Calculated properties

Q: What does r2SCAN+U give for monoclinic NiMn₃P₄O₁₆ in Pm, monoclinic?
A: The net magnetization is 0.54 μB/atom.

Task: estimate the r²SCAN result for trigonal Zr₃HfC₂S₂ in P3m1, trigonal.
Answer: ħω_p (intraband, unscreened) 3.26 eV, minimum unscreened ħω_p over polarizations 2.37 eV, energy of the lowest plasmon mode 21.00 eV, plasmonic FOM (−Re ε/Im ε) at 633 nm 0.05, opaque-surface solar absorptance α_sol 46 % and visible light transmittance of a 10 nm film 40 %

Q: What does r2SCAN+rVV10 give for TlHg2Br5 in Cmcm?
A: The heat of formation is -0.62 eV atom⁻¹.

Q: What does r²SCAN give for rhombohedral AgRu₃Sc₄ in R-3m, rhombohedral?
A: The L* value is 72, the CIELAB a* is -1, the CIELAB b* (+ yellow, − blue) is 4 and the CIELAB chroma C* is 4.

Q: What does r²SCAN give for rhombohedral SnPd₂IrSc₄ in R-3m, rhombohedral?
A: The bulk modulus B is 117 GPa.

Q: What does r²SCAN give for tetragonal AgZrSc₄ in P4/mmm, tetragonal?
A: The minimum Sc–Ag interatomic distance is 2.95 Å and the minimum Sc–Zr interatomic distance is 3.20 Å.

Task: estimate the r2SCAN+rVV10 result for monoclinic C₁₅H₁₄FNO₂ in C2, monoclinic.
Answer: n(C 2p) per atom summed over filled states 2.8, band center ε_2p − E_VBM of occupied C states -5.42 eV, n(H 1s) per atom summed over filled states 0.7, band center ε_1s − E_VBM of occupied H states -6.15 eV, n(O 2p) per atom summed over filled states 4.4 and band center ε_2p − E_VBM of occupied O states -5.01 eV

Task: estimate the r²SCAN result for orthorhombic GaFe₁₄Ge in Cmmm, orthorhombic.
Answer: Fermi-level DOS projected onto Fe 3d orbitals (per eV per Fe atom) 0.48, Fermi-level DOS projected onto Ga 4s orbitals (per eV per Ga atom) 0.051, Fermi-level DOS projected onto Ga 4p orbitals (per eV per Ga atom) 0.23, Fermi-level DOS projected onto Ge 4s orbitals (per eV per Ge atom) 0.059 and Fermi-level DOS projected onto Ge 4p orbitals (per eV per Ge atom) 0.23